Computed values

B2GP-PLYP-D3(BJ)//ωB97X-D3(BJ) gives the gas-phase dissociative electron attachment e⁻ + SiF2(OEt) → SiF2 + OEt⁻ (remark: not checked against measurements) a minimum energy thermochemically required for the reaction at 0 K of 1.32 eV.
r²SCAN+rVV10 predicts that an I atom (in H2ISi; bonded to Si) of reacted SiH2I2 (split into H2ISi (on O) and I (on Zn)) on bare amorphous InGaZnO4 (coverage 0.86 per nm²) (remark: one small patch, and a learned potential made the glass; other products may be lower) has a d(I–Si) of 2.47 Å and a height z (z = 0 at the top heavy atom of the adsorbate-free surface) of 1.2 Å.
CCSD(T)//PBE0-D3(BJ) predicts that the gas-phase reaction GeCl4(OMe2) → GeCl4 + Me2O (remark: not checked against measurements; a ligand is only loosely held) has a bond dissociation energy at 298 K (as an enthalpy) of 14.6 kJ/mol.
HSE06 + Boltzmann transport with a constant mean free path gives RbGa7 (space group #166) (r2SCAN structure) (remark: not checked against measurements) a three-axis average of the transverse orbital MR at a field-mean free path product of 100 T nm of 2.8 %, a three-axis average of the transverse orbital MR at a field-mean free path product of 1000 T nm of 88 %, an orbital Δρ/ρ (B ∥ I, three-axis average, Bℓ = 100 T nm) of 1.8 % and an orbital Δρ/ρ (B ∥ I, three-axis average, Bℓ = 1000 T nm) of 37 %.
r²SCAN on r²SCAN+rVV10 geometries gives a T-phase (P42/nmc) HfO2 (112) film with 8 layers of metal ions and vacuum on both sides (indexed on a 3.6 × 3.6 × 5.2 Å cell, with 1 H2O taken up on each face per 36 Å² cell) (remark: not checked against measurements; it may have no barrier to the lower form; sensitive to the arrangement of H; only metastable) an abs(E_vac(top face) − E_vac(bottom face)) of 0.19 eV.
r²SCAN molecular dynamics predicts that the recoil ejection of Cu from the surface of bare Cu(110) (kick 25° from the outward normal at a random open azimuth to the Cu atom, which has 7 Cu-Cu bonds to the surface and is outermost, 0.72 nm² cell at 0 K, one trajectory after a recoil of 6.516 eV) has a height gained by the copper atom after 13.26 fs of 0.53 Å, a height gained by the copper atom after 26.16 fs of 1.01 Å, a height gained by the copper atom after 42.32 fs of 1.55 Å, a height gained by the copper atom after 57.3 fs of 2.00 Å, a height gained by the copper atom after 78.98 fs of 2.55 Å and a height gained by the copper atom after 102.49 fs of 3.05 Å.
r²SCAN+rVV10 gives the reaction O-MoOCl3* + H2O → O-MoCl3(OH)2* (addition across a double bond; following O-H* + MoOCl4 → O-MoOCl3* + HCl; the grafted Mo is bonded to one O of the surface) on silanol-terminated SiO2(101) in the α-cristobalite structure, αOH = 4.9 OH/nm² (single silanols only) (1.63 nm² cell) a Bader charge of the reacting Mo atom at the transition state of 2.59 e and a Bader charge of the reacting H atom at the transition state of 0.64 e.
PBEsol + Boltzmann transport with a constant mean free path gives Hf4CuP (space group #124) (r2SCAN structure) (remark: not checked against measurements) a three-axis average of the transverse orbital MR at a field-mean free path product of 100 T nm of 5.5 %, a three-axis average of the transverse orbital MR at a field-mean free path product of 1000 T nm of 110 %, an orbital Δρ/ρ (B ∥ I, three-axis average, Bℓ = 100 T nm) of 2.8 % and an orbital Δρ/ρ (B ∥ I, three-axis average, Bℓ = 1000 T nm) of 33 %.